According to PBE+D3(BJ), GaTlS2 (space group P-6m2, #187) (remark: without LO-TO splitting) has a highest Γ-point phonon frequency of 321 cm-1.